DFT results

| Compound | Space group | Case | Method | Change of the net moment by a vacancy [μB] |
|---|---|---|---|---|
| MgGa$_{2}$Te$_{4}$ | #82 | neutral V$_{Te}$ | r²SCAN+rVV10 | 0.00 |